Simulation summary

## Mg5Zr2Ta2 (space group No. 71)
PBEsol results
bulk modulus B0: 67 GPa